We ran PET-OMAD-S (machine-learned potential) on the (001) face of face-centered cubic Ru (film thickness 20.7 Å) and found that its γ_surf is 3.3 J/m^2.
We ran GGA-PBE on In2CO (R3m) and found that its density of electronic states g(E) within roughly 0.2 eV on either side of the Fermi level is 0.211 states/eV per atom.
We ran GGA-PBE on the In_Ti defect (site 2 of 2) in 6H-BaTiO3 (site fraction 1/6) and found that its substitution energy is 6.3 eV.
When Ba2ZrSnO6 (P4/mmm) is calculated with GGA-PBE, the mean atomic volume is 15 A^3/atom.
When α-cristobalite SiO2 (P4_12_12) is calculated with optB86b-vdW, the calculated band gap is 5.4 eV. Experiment gives SiO2 (α-quartz, P3121) a band gap of 8.9 eV.
We ran PBEsol+D3 on Na4Ag4SeSTe2 (I4mm) and found that its maximum zone-centre phonon frequency ω_max of the modelled cell is 211.3 cm⁻¹.
When ZnSnF6 (Pm) is calculated with HSE06@PBE, the calculated largest energy gap near the Fermi level is 3.942 eV and the calculated energy gap between occupied and unoccupied states is 3.942 eV.
We ran GGA-PBE on the (11-20) face of InAlPSb (R3m) (film thickness 4.3 Å) and found that its mean nearest-neighbor separation is 2.474 angstrom, its slab thickness between the outermost nuclei is 3.270 angstrom and its smallest interatomic separation is 2.312 angstrom.